Simulation summary

When Am4OBr6 (space group P63mc) is calculated with r²SCAN+rVV10, the rms atomic displacement of americium per Cartesian direction at 0 K is 0.037 Å, the rms atomic displacement of oxygen per Cartesian direction at 0 K is 0.060 Å and the rms atomic displacement of bromine per Cartesian direction at 0 K is 0.050 Å.

When monoclinic ScOF (space group P2_1/c, no. 14) is calculated with r2SCAN, the rms atomic displacement of scandium per Cartesian direction at 0 K is 0.039 Å, the rms atomic displacement of oxygen per Cartesian direction at 0 K is 0.052 Å and the rms atomic displacement of fluorine per Cartesian direction at 0 K is 0.062 Å.

When MgCoP4O12 (space group C2/c, no. 15) is calculated with r²SCAN+U, the rms atomic displacement of magnesium per Cartesian direction at 0 K is 0.051 Å, the rms atomic displacement of cobalt per Cartesian direction at 0 K is 0.041 Å, the rms atomic displacement of phosphorus per Cartesian direction at 0 K is 0.040 Å and the rms atomic displacement of oxygen per Cartesian direction at 0 K is 0.059 Å.

When Ti3Sn7O20 (space group Cmmm) is calculated with r2SCAN, the rms atomic displacement of titanium per Cartesian direction at 0 K is 0.039 Å, the rms atomic displacement of tin per Cartesian direction at 0 K is 0.030 Å and the rms atomic displacement of oxygen per Cartesian direction at 0 K is 0.053 Å.

When YAsSe (space group Pnma, no. 62) is calculated with r2SCAN, the rms atomic displacement of yttrium per Cartesian direction at 0 K is 0.038 Å, the rms atomic displacement of arsenic per Cartesian direction at 0 K is 0.042 Å and the rms atomic displacement of selenium per Cartesian direction at 0 K is 0.039 Å.

We ran r²SCAN+U on SrCaVF6 (space group P-31c, no. 163) and found that its rms atomic displacement of strontium per Cartesian direction at 0 K is 0.043 Å, its rms atomic displacement of calcium per Cartesian direction at 0 K is 0.051 Å, its rms atomic displacement of vanadium per Cartesian direction at 0 K is 0.045 Å and its rms atomic displacement of fluorine per Cartesian direction at 0 K is 0.069 Å.

When Ta3B4 (space group Immm, no. 71) is calculated with r2SCAN, the rms atomic displacement of tantalum per Cartesian direction at 0 K is 0.024 Å and the rms atomic displacement of boron per Cartesian direction at 0 K is 0.052 Å.

We ran r²SCAN+U on BiMnSbO6 (space group P-31c, no. 163) and found that its rms atomic displacement of bismuth per Cartesian direction at 0 K is 0.032 Å, its rms atomic displacement of manganese per Cartesian direction at 0 K is 0.035 Å, its rms atomic displacement of antimony per Cartesian direction at 0 K is 0.030 Å and its rms atomic displacement of oxygen per Cartesian direction at 0 K is 0.055 Å.

We ran r²SCAN+rVV10 on SrCaZnSb2 (space group Cmc21) and found that its rms atomic displacement of strontium per Cartesian direction at 0 K is 0.048 Å, its rms atomic displacement of calcium per Cartesian direction at 0 K is 0.052 Å, its rms atomic displacement of zinc per Cartesian direction at 0 K is 0.050 Å and its rms atomic displacement of antimony per Cartesian direction at 0 K is 0.039 Å.

When Ca2CuF6 (space group Cmce) is calculated with r2SCAN, the rms atomic displacement of calcium per Cartesian direction at 0 K is 0.047 Å, the rms atomic displacement of copper per Cartesian direction at 0 K is 0.043 Å and the rms atomic displacement of fluorine per Cartesian direction at 0 K is 0.063 Å.

We ran r²SCAN+rVV10 on K6MnS4 (space group P6_3mc, no. 186) and found that its rms atomic displacement of potassium per Cartesian direction at 0 K is 0.065 Å, its rms atomic displacement of manganese per Cartesian direction at 0 K is 0.050 Å and its rms atomic displacement of sulfur per Cartesian direction at 0 K is 0.060 Å.

When Ba2CuO2Se (space group P4/mmm, no. 123) is calculated with r2SCAN, the rms atomic displacement of barium per Cartesian direction at 0 K is 0.037 Å, the rms atomic displacement of copper per Cartesian direction at 0 K is 0.041 Å, the rms atomic displacement of oxygen per Cartesian direction at 0 K is 0.061 Å and the rms atomic displacement of selenium per Cartesian direction at 0 K is 0.045 Å.

We ran r2SCAN on BaCrSe2F (space group P21/m) and found that its rms atomic displacement of barium per Cartesian direction at 0 K is 0.042 Å, its rms atomic displacement of chromium per Cartesian direction at 0 K is 0.043 Å, its rms atomic displacement of selenium per Cartesian direction at 0 K is 0.043 Å and its rms atomic displacement of fluorine per Cartesian direction at 0 K is 0.067 Å.

When Nb2C (space group P-3m1, no. 164) is calculated with r2SCAN, the rms atomic displacement of niobium per Cartesian direction at 0 K is 0.031 Å and the rms atomic displacement of carbon per Cartesian direction at 0 K is 0.051 Å.

When CoAl3O6 (space group R3, no. 146) is calculated with r²SCAN+U, the rms atomic displacement of cobalt per Cartesian direction at 0 K is 0.031 Å, the rms atomic displacement of aluminum per Cartesian direction at 0 K is 0.041 Å and the rms atomic displacement of oxygen per Cartesian direction at 0 K is 0.047 Å.

When pyrochlore Cd2Os2O7 is calculated with r2SCAN, the rms atomic displacement of cadmium per Cartesian direction at 0 K is 0.040 Å, the rms atomic displacement of osmium per Cartesian direction at 0 K is 0.025 Å and the rms atomic displacement of oxygen per Cartesian direction at 0 K is 0.057 Å.

When LaNi2P2 (space group I4/mmm) is calculated with r2SCAN, the rms atomic displacement of lanthanum per Cartesian direction at 0 K is 0.035 Å, the rms atomic displacement of nickel per Cartesian direction at 0 K is 0.047 Å and the rms atomic displacement of phosphorus per Cartesian direction at 0 K is 0.050 Å.

When MgGaCrS4 (space group Imma) is calculated with r2SCAN, the rms atomic displacement of magnesium per Cartesian direction at 0 K is 0.056 Å, the rms atomic displacement of gallium per Cartesian direction at 0 K is 0.045 Å, the rms atomic displacement of chromium per Cartesian direction at 0 K is 0.042 Å and the rms atomic displacement of sulfur per Cartesian direction at 0 K is 0.049 Å.

When CoGaGe (space group P4/nmm) is calculated with r2SCAN, the rms atomic displacement of cobalt per Cartesian direction at 0 K is 0.041 Å, the rms atomic displacement of gallium per Cartesian direction at 0 K is 0.041 Å and the rms atomic displacement of germanium per Cartesian direction at 0 K is 0.038 Å.

We ran r2SCAN on CuMg14AlO16 (space group P4/mmm, no. 123) and found that its rms atomic displacement of copper per Cartesian direction at 0 K is 0.049 Å, its rms atomic displacement of magnesium per Cartesian direction at 0 K is 0.048 Å, its rms atomic displacement of aluminum per Cartesian direction at 0 K is 0.047 Å and its rms atomic displacement of oxygen per Cartesian direction at 0 K is 0.051 Å.

When ordered Mg0.25Hg0.25Cd0.5Se (space group I-42m, no. 121) is calculated with r²SCAN+rVV10, the rms atomic displacement of magnesium per Cartesian direction at 0 K is 0.062 Å, the rms atomic displacement of mercury per Cartesian direction at 0 K is 0.048 Å, the rms atomic displacement of cadmium per Cartesian direction at 0 K is 0.048 Å and the rms atomic displacement of selenium per Cartesian direction at 0 K is 0.046 Å.

When Sr2ScGaO5 (space group Ima2) is calculated with r2SCAN, the rms atomic displacement of strontium per Cartesian direction at 0 K is 0.041 Å, the rms atomic displacement of scandium per Cartesian direction at 0 K is 0.040 Å, the rms atomic displacement of gallium per Cartesian direction at 0 K is 0.037 Å and the rms atomic displacement of oxygen per Cartesian direction at 0 K is 0.060 Å.

When BiSiTe3 (space group P-31m, no. 162) is calculated with r²SCAN+rVV10, the rms atomic displacement of bismuth per Cartesian direction at 0 K is 0.039 Å, the rms atomic displacement of silicon per Cartesian direction at 0 K is 0.052 Å and the rms atomic displacement of tellurium per Cartesian direction at 0 K is 0.043 Å.

We ran r2SCAN on Y3GaO6 (space group Cmc2_1, no. 36) and found that its rms atomic displacement of yttrium per Cartesian direction at 0 K is 0.034 Å, its rms atomic displacement of gallium per Cartesian direction at 0 K is 0.037 Å and its rms atomic displacement of oxygen per Cartesian direction at 0 K is 0.055 Å.

When CuZn2F6 (space group P21/c) is calculated with r2SCAN, the rms atomic displacement of copper per Cartesian direction at 0 K is 0.044 Å, the rms atomic displacement of zinc per Cartesian direction at 0 K is 0.044 Å and the rms atomic displacement of fluorine per Cartesian direction at 0 K is 0.064 Å.

When Sr2MnMoO6 (space group P21/c) is calculated with r²SCAN+U, the rms atomic displacement of strontium per Cartesian direction at 0 K is 0.043 Å, the rms atomic displacement of manganese per Cartesian direction at 0 K is 0.042 Å, the rms atomic displacement of molybdenum per Cartesian direction at 0 K is 0.032 Å and the rms atomic displacement of oxygen per Cartesian direction at 0 K is 0.061 Å.

We ran r2SCAN on A15 V3Ir and found that its rms atomic displacement of vanadium per Cartesian direction at 0 K is 0.038 Å and its rms atomic displacement of iridium per Cartesian direction at 0 K is 0.026 Å.

We ran r2SCAN on TaO2 (space group I41/a) and found that its rms atomic displacement of tantalum per Cartesian direction at 0 K is 0.026 Å and its rms atomic displacement of oxygen per Cartesian direction at 0 K is 0.054 Å.

We ran r2SCAN on V2Cu3Sb4 (space group P6_3/mmc, no. 194) and found that its rms atomic displacement of vanadium per Cartesian direction at 0 K is 0.039 Å, its rms atomic displacement of copper per Cartesian direction at 0 K is 0.053 Å and its rms atomic displacement of antimony per Cartesian direction at 0 K is 0.037 Å.

We ran r2SCAN on PbFCl-type NdSeF and found that its rms atomic displacement of neodymium per Cartesian direction at 0 K is 0.033 Å, its rms atomic displacement of selenium per Cartesian direction at 0 K is 0.040 Å and its rms atomic displacement of fluorine per Cartesian direction at 0 K is 0.062 Å.

We ran r2SCAN on Sc4Co7Ge6 (space group Im-3m, no. 229) and found that its rms atomic displacement of scandium per Cartesian direction at 0 K is 0.044 Å, its rms atomic displacement of cobalt per Cartesian direction at 0 K is 0.039 Å and its rms atomic displacement of germanium per Cartesian direction at 0 K is 0.037 Å.

When Sr2AlGeP (space group P2_1/m, no. 11) is calculated with r²SCAN+rVV10, the rms atomic displacement of strontium per Cartesian direction at 0 K is 0.046 Å, the rms atomic displacement of aluminum per Cartesian direction at 0 K is 0.056 Å, the rms atomic displacement of germanium per Cartesian direction at 0 K is 0.048 Å and the rms atomic displacement of phosphorus per Cartesian direction at 0 K is 0.053 Å.